crystal & symmetry & theory & result & lab value \\
\hline
Sb$_2$OF$_4$ & No. 44 & the Bethe-Salpeter equation (on r2SCAN's bands) & lowest singlet exciton binding energy from the Bethe–Salpeter equation 1.586 eV; energy separation from S$_1$ to the first bright excitonic state 0.000 meV; total oscillator strength of the first bright excitonic transition 0.17 per nm³; oscillator strength of the first bright exciton along its strongest polarization direction 0.5 per nm³; E(S$_1$) − E(T$_1$) 1276.9 meV & - \\
KBeP & No. 194 & HSE06 & average volume per atom 20.8 Å^3/atom & - \\
HfZrO$_4$ & No. 4 & r2SCAN & heat of formation -3.75 eV/atom & - \\
LuBi$_2$O$_4$I & No. 123 & r2SCAN & heat of formation -2.06 eV/atom & - \\
NbPdCu4 & F-43m & PBE & calculated density 9.43 g/cm^3; energy above the convex hull of competing phases 26 meV atom⁻¹; cohesive energy 4.22 eV/atom; DOS at the Fermi level 0.79 per eV per atom & - \\
LiAlGeO$_4$ & No. 181 & r2SCAN+rVV10 & heat of formation -2.48 eV/atom & - \\
PbO & C2/c & DD-r2SCANH with spin-orbit coupling & calculated band gap 3.13 eV & PbO (litharge (α, tetragonal), P4/nmm): band gap = 1.9 eV \\
LiLuS$_2$ & No. 166 & HSE06 & calculated minimum direct band gap 4.23 eV; calculated density 5.25 g/cm^3; energy above the convex hull of competing phases -64 meV atom⁻¹ & - \\
Ni$_3$Ga$_4$Al$_3$ & No. 229 & r2SCAN & average volume per atom 14.4 Å^3/atom & - \\
CuBeP & No. 129 & r2SCAN & calculated density 4.60 g/cm^3; energy above the convex hull of competing phases 15 meV atom⁻¹; cohesive energy 3.92 eV/atom & - \\
Nb$_2$W$_3$C$_3$N$_2$ & No. 38 & r2SCAN & calculated band gap 0.00 eV & - \\
Mo$_6$BC$_2$ & No. 162 & r2SCAN & net spin moment 0.00 μB/atom & - \\
Mo$_2$ReB$_2$ & No. 127 & r2SCAN & calculated density 11.87 g/cm^3; cohesive energy 6.59 eV/atom; DOS at the Fermi level 0.571 per eV per atom & - \\
CaHAsO$_4$ & No. 1 & HSE06 & calculated band gap 5.92 eV & - \\
ZrTi(CN$_2$)N$_2$ & No. 156 & r2SCAN+rVV10 & static ε$_r$ 23.2 & - \\
Mg$_3$NiPt$_2$Sn$_3$ & No. 44 & r2SCAN & solar-weighted absorptance of a planar surface 27 %; quasi-static Q$_{LSPR}$ (−ε$_1$/ε$_2$) at 633 nm 1.32; reflectance (633 nm) 70 %; T$_{vis}$ (daylight, 10 nm thick film) 48 %; polarization contrast in reflectance at 633 nm 2 points; average interband ε$_2$ from 800 to 2500 nm 24.5 & - \\